DFT results

With PET-OMAD-S (machine-learned potential), we obtain for MgNb3 [Fm-3m] a ΔE relative to Pm-3n of 1.160 meV atom⁻¹.